Task: estimate the r²SCAN result for tetragonal Pb4NaS5 (I4/m, tetragonal).
Answer: logarithmic mean energy of the phonons that couple in r2SCAN 13.3 meV, London penetration depth without defects in r2SCAN 90 nm, coherence length without defects in r2SCAN 192 nm, spread of the superconducting gap over the Fermi surface in r2SCAN 49 % and product of λ and the phonons' mean square energy in r2SCAN 150 meV²

Q: What does r²SCAN give for hexagonal Mg2La (P6_3/mmc, hexagonal)?
A: The logarithmic mean energy of the phonons that couple in r2SCAN is 8.1 meV, the London penetration depth without defects in r2SCAN is 109 nm, the coherence length without defects in r2SCAN is 51 nm, the spread of the superconducting gap over the Fermi surface in r2SCAN is 23 % and the product of λ and the phonons' mean square energy in r2SCAN is 113 meV².

Q: What does r²SCAN give for tetragonal Nb4Hg2O5 (P4/mmm, tetragonal)?
A: The logarithmic mean energy of the phonons that couple in r2SCAN is 9.9 meV, the London penetration depth without defects in r2SCAN is 77 nm, the coherence length without defects in r2SCAN is 164 nm, the spread of the superconducting gap over the Fermi surface in r2SCAN is 85 % and the product of λ and the phonons' mean square energy is 517 meV².

Task: estimate the r²SCAN result for tetragonal ThPbSe (P4/nmm, tetragonal).
Answer: logarithmic mean energy of the phonons that couple in r2SCAN 10.8 meV and product of λ and the phonons' mean square energy in r2SCAN 32 meV²

Task: estimate the r²SCAN result for Li2Ti4N5 (P-3m1).
Answer: logarithmic mean energy of the phonons that couple in r2SCAN 26.5 meV, London penetration depth without defects in r2SCAN 65 nm, coherence length without defects in r2SCAN 18 nm, spread of the superconducting gap over the Fermi surface in r2SCAN 23 %, product of λ and the phonons' mean square energy in r2SCAN 1236 meV² and depairing current density without defects 134 MA/cm²

Q: What does r²SCAN give for trigonal Sn2Mg4LiB6 (P-3m1, trigonal)?
A: The logarithmic mean energy of the phonons that couple in r2SCAN is 29.6 meV, the London penetration depth without defects in r2SCAN is 41 nm, the coherence length without defects in r2SCAN is 104 nm, the spread of the superconducting gap over the Fermi surface in r2SCAN is 352 % and the product of λ and the phonons' mean square energy in r2SCAN is 1794 meV².

Q: What does r²SCAN give for cubic RhMgSb (F-43m, cubic)?
A: The logarithmic mean energy of the phonons that couple in r2SCAN is 12.5 meV, the London penetration depth without defects is 36 nm, the coherence length without defects in r2SCAN is 719 nm, the spread of the superconducting gap over the Fermi surface in r2SCAN is 34 % and the product of λ and the phonons' mean square energy in r2SCAN is 122 meV².

Q: What does r²SCAN give for hexagonal CdAuLa (P-62m, hexagonal)?
A: The logarithmic mean energy of the phonons that couple in r2SCAN is 8.8 meV, the London penetration depth without defects in r2SCAN is 67 nm, the coherence length without defects in r2SCAN is 275 nm, the spread of the superconducting gap over the Fermi surface in r2SCAN is 31 %, the product of λ and the phonons' mean square energy in r2SCAN is 59 meV² and the thermodynamic critical field at 0 K is 14 mT.

Q: What does r²SCAN give for trigonal Ga2NbZr3 (P-3m1, trigonal)?
A: The logarithmic mean energy of the phonons that couple in r2SCAN is 15.6 meV, the London penetration depth without defects in r2SCAN is 78 nm, the coherence length without defects is 63 nm, the spread of the superconducting gap over the Fermi surface in r2SCAN is 63 % and the product of λ and the phonons' mean square energy in r2SCAN is 195 meV².

Task: estimate the r²SCAN result for orthorhombic ZnRuAc2 (Amm2, orthorhombic).
Answer: logarithmic mean energy of the phonons that couple in r2SCAN 5.9 meV, London penetration depth without defects in r2SCAN 78 nm, coherence length without defects in r2SCAN 70 nm, spread of the superconducting gap over the Fermi surface in r2SCAN 21 % and product of λ and the phonons' mean square energy in r2SCAN 61 meV²

Q: What does r²SCAN give for tetragonal Pd2LiH2 (I4/mmm, tetragonal)?
A: The logarithmic mean energy of the phonons that couple in r2SCAN is 34.8 meV, the London penetration depth without defects in r2SCAN is 44 nm, the coherence length without defects in r2SCAN is 537 nm, the spread of the superconducting gap over the Fermi surface in r2SCAN is 158 % and the product of λ and the phonons' mean square energy in r2SCAN is 1841 meV².

Q: What does r²SCAN give for tetragonal HgPd3 (I4/mmm, tetragonal)?
A: The logarithmic mean energy of the phonons that couple in r2SCAN is 11.0 meV and the product of λ and the phonons' mean square energy is 29 meV².